Calculations on an O atom (neighbours Ga at 1.89 Å (which has 4 O), Ga at 1.94 Å (4 O), Zn at 2.05 Å (4 O), Zn at 2.12 Å (4 O); 1.91 Å from the defect) at an O vacancy (charge +1; the missing O was bonded to 1 In, 1 Ga and 1 Zn; nearest metals Ga at 1.6 Å, Zn at 1.8 Å, In at 2.0 Å, Zn at 3.4 Å and In at 3.4 Å) in InGaZnO4 quenched into the amorphous state at 3 K ps⁻¹ with r2SCAN meta-GGA (remark: not checked against measurements; a learned potential made the glass; this form is never the stable one in HSE06) yield an isotropic ¹⁷O hyperfine coupling of -112 MHz, a principal ¹⁷O hyperfine value (smallest in size) of -100 MHz, a principal ¹⁷O hyperfine value (middle in size) of -101 MHz and a principal ¹⁷O hyperfine value (largest in size) of -135 MHz.